Calculated properties

| formula | symmetry | system | functional | remark | result |
|---|---|---|---|---|---|
| the first intermediate in the aqueous cleavage of the Si-O bond of Si(OH)3-OSiH3 (a cluster model of SiO2) by HF with acetic acid | - | 3 further explicit waters, etchant at 1 mol/L, its parts already together, associative path; at this point: adduct | B3LYP-D4/C-PCM | - | Si–O_LG distance (LG: leaving group) 1.756 Å; interatomic distance between Si and F in the new bond 1.728 Å; ∠(new bond, bond to LG) 179 deg |
| hexagonal indium arsenide | P63mc | shear displacement of 1/3[-12-10] across the (10-10) slip plane, slip between the closely spaced atomic planes, d = 1.24 Å | DFT (r2SCAN) | not checked against measurements | unstable stacking fault energy γ_usf with relaxation only normal to the slip plane 1491 mJ/m²; position of the unstable stacking fault as a fraction of the slip vector (normal relaxation only) 0.5; maximum restoring stress, relaxation along the plane normal only 16.29 GPa |
| Pt in place of one Rh atom 0.7 Å below the stepped Rh(211) surface | - | - | rev-vdW-DF2 | this method missed its lab check on pure metals | substitution energy of Pt for Rh relative to bulk Pt and bulk Rh -0.34 eV; E_seg (vs. equivalent site 4.5 Å deep, negative when this site is preferred) -0.29 eV |
| otherwise H-passivated Si(111) surface | - | reaction SiH3Cl(g) → SiH2Cl* + H* (dissociative adsorption) at two neighbouring top atoms (bare Si and bare Si), 1.15 nm² surface cell | r²SCAN+rVV10 | - | R(Si-Si) in the transition-state geometry, new bond 2.96 Å; TS distance between the H and Si atoms that become bonded 2.16 Å; R(Si-H) in the transition-state geometry, bond broken 1.54 Å; lower-bound estimate of the transition structure's imaginary frequency 204 cm-1 |
| InGaZnO4 in the amorphous phase | - | O atom (bonded to 1 Ga and 2 Zn; 3.44 Å from the defect) at an O vacancy (charge 0; the missing O was bonded to 1 Ga and 2 Zn; nearest metals Zn at 1.8 Å, Zn at 2.4 Å, Ga at 3.5 Å, Zn at 3.6 Å and Zn at 3.6 Å) | LAK on r²SCAN geometries | such values missed their lab check; a learned potential made the glass; it may ionize in a larger cell; includes a lasting rearrangement of the glass | ¹⁷O quadrupole coupling constant (C_Q) 2.68 MHz |
| Si0.5Ge0.5(100)-(2×1) with one F per dimer atom | - | etch step F2(g) → F (on a further Ge) + F (on its neighbour Si and the site's own Ge), with the surface's Si-Ge (the named bond) parted (the first reaction of F2 near the Ge-Si back bond of (*Si)2(*SiF)GeF), at a site where one Si atom starts bonded to Si at 2.35, Ge at 2.39, Ge at 2.40, Ge at 2.40 Å, 1.22 nm² cell | transition-state theory on r²SCAN+rVV10 | this method missed its lab check on barriers; another bond may react more easily; one random arrangement of the alloy | log10 of the reaction rate per free site (s⁻¹) from the gas at 1 Torr and 600 °C 4.4 |
| Rh(CO)2* dissociation into Rh(CO)* and CO* on the Al/Rh-terminated RhAl(110) surface | - | - | RPBE//rev-vdW-DF2 | - | forward activation barrier from the adsorbed reactant 0.62 eV |
| amorphous In-Ga-O with In:Ga = 1:1 | - | In atom (bonded to 6 O at 2.03 to 2.36 Å), melt-quench model no. 2, without defects | DFT (r2SCAN) | such values missed their lab check, which had only other elements; a learned potential made the glass; the sign means little, as η is near 1 | ¹¹⁵In NMR quadrupolar coupling parameter C_Q -256 MHz; ηQ 0.98 |
| Nb_W substitutional impurity in unsupported Janus monolayer WSSe with 2H structure | - | - | hybrid DFT (HSE06) | such values missed their lab check | (0/-) CTL above the VBM 0.59 eV; (0/-) CTL below the CBM 1.65 eV; vacuum-aligned ε(0/-1) -5.23 eV |
| adlayer of MeCp on Si-terminated ZrSi2(021) (axes c < a < b) | - | surface cell area 1.53 nm² | rev-vdW-DF2 | - | work function at a coverage of 4.6 per nm² 3.84 eV; adsorbate Bader charge, averaged over the adlayer, at 4.6 adsorbates/nm² -0.62 e |
| amorphous In-Zn oxide (In:Zn = 1:1) | - | mean spectrum of 8 random O atoms, defect-free, quenched sample 2, 1 eV broadening, energy scale calibrated to ZnO's measured peak | r²SCAN with half a core hole | such values missed their lab check; a learned potential made the glass | O K-edge absorption onset at a cross section of 0.25 Mb 531.06 eV; O K-edge XAS centroid (528–548 eV) 538.23 eV; photon energy of the 1st of 2 absorption maxima at the oxygen K edge 533.4 eV; O K-edge absorption peak energy (2nd of 2 peaks) 537.9 eV |
| rutile TiO2 supercell (16 formula units) containing 1 interstitial H plus 1 Y substituting for Ti | - | lowest-energy configuration found, relaxed to zero stress, space group P1, parent rutile axes with a ≤ b | DFT (LDA) | the same calculation in r2SCAN+rVV10 missed its lab check; the rutile cell can't hold a distortion that may lower it; the cell is polar, so this may be a frozen ferroelectric's response; undoped rutile TiO2 comes out much too soft | frequency of the a-polarised soft phonon 47 cm-1; frequency of the b-polarised soft phonon 60 cm-1; polar soft-mode frequency ωSM along c 67 cm-1; soft-mode fraction of the ionic dielectric tensor component ε_ion,aa 0.11; soft-mode fraction of the ionic dielectric constant along b 0.23; c-axis soft-mode contribution normalized to the c-axis ionic dielectric constant 0.12 |